tetragonal SrSiN2 (I-42d) | MS0 | hole mass (harmonic mean over directions): 1.263 m_e